Simulation summary

According to r²SCAN, cubic Lu<sub>3</sub>HfPt<sub>4</sub>Sn<sub>4</sub> [P-43m, No. 215] has a shear modulus of 45 GPa and a Young's modulus of 120 GPa.
At the r²SCAN level, trigonal Cu<sub>2</sub>GaAl<sub>2</sub> [P-3m1, No. 164] shows a volume of 15 Å³/atom.
According to r²SCAN, monoclinic Pd<sub>2</sub>TiO<sub>6</sub> [C2/m, No. 12] (temperature: 300) has a lattice thermal conductivity in its best direction at 300 K by the Boltzmann equation in r2SCAN of 40.65 W/(m K), a mean lattice thermal conductivity with one isotope of each element at 300 K by the Boltzmann equation in r2SCAN of 22.33 W/(m K), a share of the heat-carrying phonons' scattering that is by four-phonon collisions at 300 K by the Boltzmann equation in r2SCAN of 9.6 %, a free path beyond which half of the heat is carried at 300 K by the Boltzmann equation in r2SCAN of 69.0 nm, a lattice thermal conductivity along a at 300 K by the Boltzmann equation in r2SCAN of 14.83 W/(m K) and a lattice thermal conductivity along b at 300 K by the Boltzmann equation in r2SCAN of 40.65 W/(m K).
At the HSE06 level, monoclinic BeSnAsP [Cc, No. 9] shows a formation energy of -0.3 eV/atom.
At the GGA-PBEsol level, orthorhombic Cu<sub>3</sub>Pt<sub>6</sub>SiB<sub>3</sub>S<sub>14</sub> [P222<sub>1</sub>, No. 17] shows a magnetic moment of 0.0 μB/atom.
According to the Boltzmann equation for a metal (r2SCAN, scaled by Ziman's formula, with PBEsol's spin-orbit correction), tetragonal TaReSi<sub>4</sub> [P4/mmm, No. 123] (spin-orbit: if heavy) has a phonon-limited resistivity at 77 K by Ziman's formula in r2SCAN, with any correction for spin-orbit coupling of 2.64 μΩ cm.
At the r²SCAN level, CaCoAl₄As₂ [R3̄m, no. 166] shows a magnetic moment of 0.0 μB/atom.
At the r²SCAN level, rhombohedral Ni<sub>3</sub>GaTe<sub>2</sub> [R3m, No. 160] shows a resistivity at 300 K of 22 μΩ cm.